formula & space group & case & theory & remark & result \\
\hline
otherwise H-covered Si(110) & - & band of the Si-H stretch of SiH bonded to two Cl and Si (one mode per cell) at the reacting site after the step SiHCl3(g) → SiHCl2* + Cl* (at two bonded surface atoms (bare Si and bare Si)), 1.3 nm² cell & GGA-PBEsol & the product may have lower forms & harmonic wavenumber 2168 cm-1 \\
the reaction SiI* + H* → HI* + Si* on Si-terminated tetragonal MoSi2(112) precovered with 7.3 Si per nm² & - & 1.24 nm² cell & RPBE//rev-vdW-DF2 & not checked against measurements; the surface itself rearranges; the layer rearranges into a lower form than its reference; an adsorbed state may be short-lived; the search may have missed a lower arrangement of the layer & reaction energy (each species adsorbed separately) 1.27 eV \\
amorphous InZnO_x (In/Zn = 1/2) & - & In atom (neighbours O at 2.09, 2.13, 2.16, 2.20 and 2.21 Å; nearest metal Zn at 3.14 Å; 2.42 Å from the defect) at an O vacancy (charge +1; the missing O was bonded to 3 In and 2 Zn; nearest metals Zn at 1.8 Å, In at 2.2 Å, In at 2.4 Å, Zn at 2.5 Å and In at 2.7 Å) & LAK on r2SCAN geometries & not checked against measurements; a learned potential made the glass; it may ionize in a larger cell; the isotropic part lacks core polarization; this form is never the stable one in HSE06 & isotropic ¹¹⁵In hyperfine coupling 43.0 MHz; principal ¹¹⁵In hyperfine value (smallest in size) 39.0 MHz; principal ¹¹⁵In hyperfine value (middle in size) 40.0 MHz; principal ¹¹⁵In hyperfine value (largest in size) 50.0 MHz \\
alpha-SnO & P4/nmm & Nb on Sn's site, with the pure elements as reservoirs & rev-vdW-DF2 with HSE06 band edges & an unsure finite-size correction; not checked against measurements & formation energy with Fermi level in mid gap 0.14 eV; most stable charge with Fermi level in mid gap 1 e \\
gaseous PdCp & - & name: (cyclopentadienyl)palladium & binary-encounter-Bethe (BEB) theory on Hartree-Fock orbitals with an ωB97M-V threshold & not checked against measurements; Hartree-Fock's electronic state may differ from DFT's; a structure keeps a stray imaginary mode & total electron-impact ionization cross section at 50 eV 16.3 Å²; total electron-impact ionization cross section at 70 eV 17.1 Å²; total electron-impact ionization cross section at 100 eV 16.7 Å²; total electron-impact ionization cross section at 200 eV 13.4 Å²; total electron-impact ionization cross section at 500 eV 8.02 Å²; total electron-impact ionization cross section at 1000 eV 4.89 Å² \\
aqueous conversion of [AsO(OH)3] (tetrahedral, singlet) to [As(OH)5] (trigonal bipyramidal, singlet) & - & balanced by liquid water & PBE0-D3(BJ)/SMD//B3LYP-D4 with no outer waters & not checked against measurements & standard Gibbs energy change at 25 °C 18.9 kJ/mol \\
Be–K pair (neutral atoms, isolated) & - & lowest electronic state found, positive if the K end is positive & scalar-relativistic r2SCAN & - & dipole moment (2.2 Å apart) 7.00 D; dipole moment (2.4 Å apart) 7.27 D; dipole moment (2.6 Å apart) 3.01 D; dipole moment (2.8 Å apart) 3.42 D; dipole moment (3 Å apart) 3.69 D \\
loss of Cl⁻ from SeHCl on gas-phase electron attachment to leave neutral SeH & - & - & PBE0-D3(BJ)//ωB97X-D3(BJ) & not checked against measurements & thermochemical threshold energy at 0 K -0.97 eV \\
electrode reaction [Ru(OH)3(H2O)3]⁺ + e⁻ = [Ru(OH)3(H2O)3] in aqueous solution & - & - & PBE0-D3(BJ)/SMD//B3LYP-D4 with 12 explicit outer waters & the method's mean absolute error on like measurements is 0.19 V & standard reduction potential vs SHE 0.45 V \\
amorphous phase of InGaZnO4 (270 K/ps quench) & - & metal with a share of the trapped electrons at interstitial H (charge -1; with two electrons trapped on metals) & LAK ΔSCF on r2SCAN geometries & not checked against measurements; a learned potential made the glass; without the cell's charged background, about 0.2 eV higher per unit of positive charge; some sites may ionize in a larger cell; some sites aren't minima in HSE06; some sites include a lasting rearrangement of the glass; most sites are probably less stable than at charge +1 & core-level In 3d binding-energy shift (relative to its element's mean in the defect-free film, mean over 35 sites where that is In) -0.45 eV; core-level In 3d binding-energy shift (relative to its element's mean in the defect-free film, lowest of 35 sites where that is In) -0.85 eV; core-level In 3d binding-energy shift (relative to its element's mean in the defect-free film, highest of 35 sites where that is In) 0.08 eV; core-level In 3d binding-energy shift (relative to its element's mean in the defect-free film, mean over the 15 sites where it's bonded to 3 O) -0.33 eV; core-level In 3d binding-energy shift (relative to its element's mean in the defect-free film, mean over the 15 sites where it's bonded to 4 O) -0.51 eV; core-level In 3d binding-energy shift (relative to its element's mean in the defect-free film, mean over the 4 sites where it's bonded to 5 O) -0.54 eV \\
the gas-phase dissociative electron attachment e⁻ + BFCl2 → BCl2 + F⁻ & - & - & r2SCAN-D4//ωB97X-D3(BJ) & not checked against measurements & thermochemical threshold energy at 0 K 3.63 eV \\
elementary step MoO2I2* + * → MoOI2* + O* on Mo(111) & - & - & RPBE//rev-vdW-DF2 & a bond is so stretched that an adsorbate may be little more than its pieces; it probably has a faster way to split & activation barrier from the adsorbed reactant 0.50 eV \\
gaseous Te(NCO)2⁻ & - & doublet, anion of: bis(isocyanato)tellurium & ωB97X-D3(BJ) & - & zero-point energy 0.663 eV; highest harmonic wavenumber 2330 cm-1 \\
SiC & F-43m, No. 216 & knocked-on carbon atom, bonded to 4 Si, 184-atom cell at 0 K, kicked along [0.17 -1 0.01], 48° from pointing at a bonded neighbour, on a line that passes 0.7 Å from the C atom 4.3 Å ahead & r2SCAN molecular dynamics & not checked against measurements & energy stored in the relaxed damage (after a recoil of 20.6 eV) 11.51 eV \\
the reaction Rh(hfac)(CO)2* + O* → Rh(CF3C(O)CC(CF3)O)(CO)2* + OH* on Rh(211) & - & hfac: hexafluoroacetylacetonate & optB88-vdW//rev-vdW-DF2 & the same calculation in rev-vdW-DF2 missed its lab check & activation barrier from the separately adsorbed reactants 2.15 eV \\
amorphous SiO2 with 4.1 OH per 100 Å² of surface & - & reaction O-[C3H9Si]* + WCl5 → O-WCl4* + [C3H9Si]Cl at a full inhibitor layer of (dimethylamino)trimethylsilane (bound by SiMe3(NMe2) + H* → SiC3H9* + C2H7N; 2.8 per nm²), 1.45 nm² cell, gas at 10 Pa & transition-state theory on optB88-vdW//r2SCAN+rVV10 & not checked against measurements; one patch of a glass that a learned potential made; the slab has a lower form; with estimated vibrations & Arrhenius activation energy of the reaction from the adsorbed state (400 °C) 1.85 eV; log10 of the rate constant of the reaction from the adsorbed state in s⁻¹ (400 °C) -1.3; log10 of the reverse rate constant in s⁻¹ (400 °C) 7.0; log10 of the reaction probability per collision (400 °C) -13.6 \\